First-principles data

GeSb2S2Te2 (R3m), +3% biaxial strain in the (0001) plane, other dimensions held | rev-vdW-DF2 | mean in-plane stress, positive in tension: 2.907 GPa
MoRuN2 (Cmc21), +2% biaxial strain in the (001) plane, other dimensions held | SevenNet-l3i5 (machine-learned potential) (remark: doubtful: it relaxed to a cell whose proportions differ from the given one's by over 8%) | mean in-plane stress, positive in tension: 8.341 GPa
Ni2B (dinickel boride) (I4/mcm), -2% biaxial strain in the (100) plane | PBE (remark: doubtful) | mean in-plane stress, positive in tension: -7.670 GPa
RhSi (rhodium monosilicide) (P21/c), -1.5% biaxial strain in the (100) plane, other dimensions held | PBE | mean in-plane stress, positive in tension: -7.777 GPa
PrAu2Al2 (P4/nmm), +1.5% biaxial strain in the (110) plane, other dimensions held | PBEsol | mean in-plane stress, positive in tension: 2.750 GPa
Cd5Zn2SSe6 (R3m), +4.5% biaxial strain in the (10-10) plane, other dimensions held | PBEsol | mean in-plane stress, positive in tension: 4.720 GPa
rhombohedral Sb (R-3m), +2.25% biaxial strain in the (11-20) plane | PBEsol | mean in-plane stress, positive in tension: 1.760 GPa
Cd6Se5Te (Cm), +1.6% biaxial strain in the (100) plane, other dimensions held | LDA | mean in-plane stress, positive in tension: 1.840 GPa
NbPt3S6Se2 (P2/m), -3% biaxial strain in the (100) plane | PBE+D3(BJ) | mean in-plane stress, positive in tension: -3.738 GPa
chalcopyrite CuGaS2 (I-42d), +2.4% biaxial strain in the (100) plane | r2SCAN | mean in-plane stress, positive in tension: 2.397 GPa
BaSnZr2O6 (Pmm2), -3.6% biaxial strain in the (010) plane, other dimensions held | PBE | mean in-plane stress, positive in tension: -12.94 GPa
rhombohedral graphite (carbon) (R-3m), +1.5% biaxial strain in the (0001) plane | LDA | mean in-plane stress, positive in tension: 18.89 GPa
Ba3Ti2SnO9 (Cmmm), +2% biaxial strain in the (001) plane, other dimensions held | PBE | mean in-plane stress, positive in tension: 6.397 GPa
Hf2ZrTiO8 (P-42m), -1% biaxial strain in the (001) plane | LDA | mean in-plane stress, positive in tension: -5.309 GPa
FeAsS (iron arsenide sulfide) (P21/c), +2% biaxial strain in the (100) plane | PBEsol | mean in-plane stress, positive in tension: 7.855 GPa
Ge3Si3N8 (P3), +3% biaxial strain in the (11-20) plane | PBEsol | mean in-plane stress, positive in tension: 11.09 GPa
LiSbO2 (Pmma), +2% biaxial strain in the (001) plane | PBE | mean in-plane stress, positive in tension: 3.381 GPa
In2Ga3AlSb6 (Pmm2), +1.2% biaxial strain in the (100) plane | PBEsol | mean in-plane stress, positive in tension: 1.031 GPa
InGaAsSb (Pmm2), +1.5% biaxial strain in the (001) plane | PBEsol | mean in-plane stress, positive in tension: 1.065 GPa
GeSi3 (R3m), +2.4% biaxial strain in the (0001) plane | PBEsol | mean in-plane stress, positive in tension: 4.519 GPa
MoRe2O9 (P4/mmm), -2% biaxial strain in the (100) plane | PBEsol | mean in-plane stress, positive in tension: -15.14 GPa
δ-MoN (P63mc), +2% biaxial strain in the (0001) plane, other dimensions held | PBE | mean in-plane stress, positive in tension: 12.82 GPa
TiCoCu2 (P4mm), +1.5% biaxial strain in the (001) plane, other dimensions held | PBE (remark: doubtful) | mean in-plane stress, positive in tension: 5.159 GPa
Si2GeO6 (C222), +2% biaxial strain in the (001) plane, other dimensions held | r2SCAN | mean in-plane stress, positive in tension: 5.035 GPa